aqueous species Fe(C₃H₄N₂)₂(H₂O)₄²⁺, octahedral, quintet, ligand bound by 2 ring N, protonated at ring N ×2; ligand, in any protonation state: imidazole
functional: B3LYP-D4/C-PCM with no outer waters
shortest bond length from Fe to the ligand's ring N: 2.117 Å
longest bond length from Fe to the ligand's ring N: 2.129 Å
shortest Fe–O_w bond distance: 2.199 Å
longest Fe–OH2 bond length: 2.213 Å